Computed values

1. Al4Pt5Cu3Ru2 (Amm2, No. 38): HISS (remark: doubtful: it includes the strain energy of another functional's geometry) energy relative to the composition-weighted average of RuCu4Al2 and RuPt4Al2 in their I4mm forms -169.9 meV/atom